crystal, symmetry, functional, remark, ΔE_mix vs. P-3m1 Sr3P2 and P-3m1 Sr3As2 [meV per atom]
monoclinic Sr6AsP3, Cm, N12, doubtful: it includes the strain energy of another functional's geometry, 3.180